{"formula": "La2Si2Te", "sg": "R-3m, No. 166", "case": "lattice fixed to that of La2Ge2Te", "xc": "HSE", "DOS near EF (about ±0.2 eV) [states/eV per atom]": 0.290}
{"formula": "BaRh2Sn", "sg": "R-3m, No. 166", "xc": "r2SCAN+rVV10", "DOS near EF (about ±0.2 eV) [states/eV per atom]": 0.676, "⟨vF⟩ [10⁵ m/s]": 4.148}
{"formula": "VTaP2", "sg": "Imm2, No. 44", "xc": "LDA (VWN)", "DOS near EF (about ±0.2 eV) [states/eV per atom]": 0.232, "⟨vF⟩ [10⁵ m/s]": 2.609}
{"formula": "Ga5As2Sb3", "sg": "R3m, No. 160", "xc": "GGA-PBEsol", "DOS near EF (about ±0.2 eV) [states/eV per atom]": 0.035}
{"formula": "NiAs-type IrSn", "sg": "P63/mmc, No. 194", "case": "(11-20) plane strained biaxially by +1%", "xc": "GGA-PBEsol", "DOS near EF (about ±0.2 eV) [states/eV per atom]": 0.384, "⟨vF⟩ [10⁵ m/s]": 7.927, "energy relative to the unstrained structure [meV/atom]": 2.403, "half-trace of the in-plane stress tensor (compression negative) [GPa]": 1.896}
{"formula": "VCo", "sg": "Pm-3m", "xc": "HSE", "DOS near EF (about ±0.2 eV) [states/eV per atom]": 0.231, "spin polarization near EF [%]": 65.24, "maximum spin magnetic moment on a single atom [μ_B]": 1.853}
{"formula": "Y2HfNiCu2Al3", "sg": "Amm2, No. 38", "xc": "LDA", "remark": "doubtful: it relaxed to a cell whose proportions differ from the given one's by over 8%", "DOS near EF (about ±0.2 eV) [states/eV per atom]": 0.624}
{"formula": "SrPtGe2Si", "sg": "I4mm, No. 107", "xc": "r²SCAN", "DOS near EF (about ±0.2 eV) [states/eV per atom]": 0.324, "orientationally averaged unscreened plasma frequency [eV]": 5.088, "free-carrier plasma energy in the ab plane [eV]": 5.343, "bare c-axis plasma frequency ωp,c [eV]": 4.535, "⟨ρλ⟩ (orientational average) [10⁻¹⁶ Ω m²]": 15.95, "product of resistivity and electron mean free path in the ab plane [10⁻¹⁶ Ω m²]": 15.04}
{"formula": "WZrSiGe", "sg": "Pmm2, No. 25", "xc": "r2SCAN+rVV10", "DOS near EF (about ±0.2 eV) [states/eV per atom]": 0.391}
{"formula": "Sc4P3Se", "sg": "I4/mmm, No. 139", "xc": "HSE12s", "DOS near EF (about ±0.2 eV) [states/eV per atom]": 0.188}
{"formula": "Sc2ZrN2", "sg": "R-3m, No. 166", "xc": "HSE", "DOS near EF (about ±0.2 eV) [states/eV per atom]": 0.384}
{"formula": "Mg2NbCu3", "sg": "P4/mmm", "xc": "GGA-PBEsol", "DOS near EF (about ±0.2 eV) [states/eV per atom]": 0.439, "Hill shear modulus [GPa]": 44.40, "VRH Young's modulus [GPa]": 116.2, "C11 [GPa]": 130.1, "C12 [GPa]": 86.76, "C13 [GPa]": 85.69}
{"formula": "CaYC4", "sg": "Cmmm, No. 65", "case": "+3% strain along [001], no Poisson relaxation", "xc": "r2SCAN+D3(BJ)", "DOS near EF (about ±0.2 eV) [states/eV per atom]": 0.148, "energy relative to the unstrained structure [meV/atom]": 6.543, "uniaxial stress σ (positive in tension) [GPa]": 4.520}
{"formula": "YAu2Ge2", "sg": "I4/mmm", "xc": "WC", "DOS near EF (about ±0.2 eV) [states/eV per atom]": 0.261}
{"formula": "Au2In", "sg": "Cmcm, No. 63", "xc": "HSE12", "DOS near EF (about ±0.2 eV) [states/eV per atom]": 0.238}
{"formula": "W3Mn", "sg": "Cmmm, No. 65", "xc": "PBEsol+SOC", "DOS near EF (about ±0.2 eV) [states/eV per atom]": 0.662, "maximum spin magnetic moment on a single atom [μ_B]": 1.875, "maximum absolute m_orb over all atomic sites [μ_B]": 0.087}
{"formula": "TiRu2Al3", "sg": "P4/mmm", "xc": "OFR2", "DOS near EF (about ±0.2 eV) [states/eV per atom]": 0.687}
{"formula": "V5Si", "sg": "Cmmm, No. 65", "case": "at a pressure of 1.5 GPa", "xc": "r²SCAN", "DOS near EF (about ±0.2 eV) [states/eV per atom]": 0.837}
{"formula": "Ti3SnC", "sg": "Pm-3m, No. 221", "xc": "GGA-PBEsol", "DOS near EF (about ±0.2 eV) [states/eV per atom]": 1.122, "Hill shear modulus [GPa]": 43.17, "VRH Young's modulus [GPa]": 119.0, "C11 [GPa]": 218.2, "C12 [GPa]": 134.0, "C44 [GPa]": 43.90}
{"formula": "YIn2S3", "sg": "P-3m1, No. 164", "case": "lattice fixed to that of YSc2S3", "xc": "HSE", "DOS near EF (about ±0.2 eV) [states/eV per atom]": 0.457}
{"formula": "Hf3Zn2In", "sg": "P4/mmm, No. 123", "xc": "OFR2", "DOS near EF (about ±0.2 eV) [states/eV per atom]": 0.746}
{"formula": "MgSn2Bi2", "sg": "Cmc21, No. 36", "case": "lattice fixed to that of MgSn2Sb2", "xc": "LDA", "DOS near EF (about ±0.2 eV) [states/eV per atom]": 0.375}
{"formula": "CoAgTe4", "sg": "P2/m, No. 10", "case": "at a pressure of 1.5 GPa", "xc": "BLYP", "DOS near EF (about ±0.2 eV) [states/eV per atom]": 0.484}
{"formula": "TaVGa", "sg": "Imma", "case": "-0.5% biaxial strain in the (100) plane", "xc": "HSE", "DOS near EF (about ±0.2 eV) [states/eV per atom]": 0.483, "energy relative to the unstrained structure [meV/atom]": 0.887, "half-trace of the in-plane stress tensor (compression negative) [GPa]": -1.977}